Simulation summary

crystal & space group & system & theory & energy relative to the unstrained cell [meV/atom] & mean in-plane stress, positive in tension [GPa] \\
\hline
cubic InP & F-43m & (111) biaxial strain, ε = -0.75% & WC & 1.274 & -1.062 \\
cubic GaAs & - & (001) biaxial strain, ε = -1.5% & PBE+D4 & 3.755 & -1.789 \\
B3 AlSb & - & +3% equibiaxial strain in (110), other strain components zero & PBEsol & 20.18 & 3.428 \\
cubic CdTe & - & (001) biaxial strain, ε = -1.2% & PET-OMAD-S (machine-learned potential) & 1.256 & -0.484 \\